Calculated properties

r²SCAN gives S at the fcc Cu Σ17(410)[001] symmetric tilt grain boundary (one solute atom per 0.79 nm²) (remark: this method missed its lab check) an impurity segregation energy from substitutional solution in bulk copper, energetically most favourable site (negative if bound) of -1.04 eV.